DFT results

1. monoclinic Sb$_2$SSeI$_2$ [P2$_1$/m, #11], Te replacing I (site 1 of 2), 12.5% Te doping: PBE+D3(BJ) unit cell dimension a 8.560 angstrom, b 4.081 angstrom, unit-cell parameter c 10.13 angstrom, ⟨d$_{NN}$⟩ (dopant site, 2-fold coordination) 3.022 angstrom, relative change in volume per atom -0.931 %
2. monoclinic Pt$_3$NiSi$_4$ [P2$_1$/m, #11]: r²SCAN unit cell dimension a 5.480 angstrom, b 3.533 angstrom, unit-cell parameter c 11.81 angstrom, ρ$_{calc}$ 10.98 g/cm³, mean nearest-neighbor separation 2.363 angstrom, β (conventional cell) 90.22 deg
3. rhombohedral germanium [R$\bar{3}$m, #166], Ga at a substitutional site, 6.25% Ga-doped, under +1.6% (111) epitaxial strain: PBE unit cell dimension a 4.141 angstrom, unit-cell parameter c 9.937 angstrom, ⟨d$_{NN}$⟩ (dopant site, 4-fold coordination) 2.492 angstrom, relative change in volume per atom 0.088 %
4. NaLiTaNbO6 [R3], Mn substituting for Na, 1 in 4: PBE unit cell dimension a 5.366 angstrom, unit-cell parameter c 13.89 angstrom, ⟨d$_{NN}$⟩ (dopant site, 6-fold coordination) 2.263 angstrom, relative change in volume per atom -1.175 %
5. rhombohedral Ti$_2$Si$_3$C$_5$ [R3m, #160], N replacing C (site 3 of 5), 20% N doping: PBEsol unit cell dimension a 3.142 angstrom, unit-cell parameter c 39.01 angstrom, ⟨d$_{NN}$⟩ (dopant site, 4-fold coordination) 1.931 angstrom, relative change in volume per atom -1.879 %
6. β-GaS [P63/mmc]: PBE+D3(BJ) unit cell dimension a 3.607 angstrom, unit-cell parameter c 15.48 angstrom [measured: a = 3.57, c = 15.4 Å (hexagonal)]
7. TaNbP2 [P1], As substituting for P (site 3 of 4), 1 in 12: r²SCAN unit cell dimension a 3.333 angstrom, b 6.198 angstrom, unit-cell parameter c 6.691 angstrom, ⟨d$_{NN}$⟩ (dopant site, 6-fold coordination) 2.584 angstrom, relative change in volume per atom 0.849 %
8. rhombohedral CdSnSb$_2$ [R3m, #160], Sc replacing Sn, 1 out of 7: PBE unit cell dimension a 4.686 angstrom, unit-cell parameter c 22.81 angstrom, ⟨d$_{NN}$⟩ (dopant site, 4-fold coordination) 2.907 angstrom, relative change in volume per atom -0.485 %
9. TiC [P63/mmc]: PBE unit cell dimension a 3.614 angstrom, unit-cell parameter c 4.287 angstrom [measured: a = 3.06 Å (hexagonal martensite, deformation-induced martensite)]
10. hexagonal MoSeTe [P6$_3$mc, #186], Sb replacing Te, 1 out of 8: rev-vdW-DF2 unit cell dimension a 3.413 angstrom, unit-cell parameter c 13.38 angstrom, ⟨d$_{NN}$⟩ (dopant site, 3-fold coordination) 2.793 angstrom, relative change in volume per atom -1.006 %
11. WOs2Al [Fm-3m], Si substituting for Al, 1 in 8: PBE unit cell dimension a 6.160 angstrom, ⟨d$_{NN}$⟩ (dopant site, 8-fold coordination) 2.585 angstrom, relative change in volume per atom -0.078 %
12. monoclinic In$_3$NP$_2$ [Pm, #6], Ge replacing N (site 2 of 2), 1 out of 4: r²SCAN unit cell dimension a 6.880 angstrom, b 4.063 angstrom, unit-cell parameter c 9.908 angstrom, ⟨d$_{NN}$⟩ (dopant site, 4-fold coordination) 2.584 angstrom, relative change in volume per atom 5.476 %